Na2ScTiO4 [P2/m], +0.8% biaxial strain in the (001) plane by PBEsol+DMFT -> calculated band gap 0.3 eV
NbMo8 [I4/mmm], +1% biaxial strain in the (001) plane, other dimensions held by HSE -> calculated band gap 0.0 eV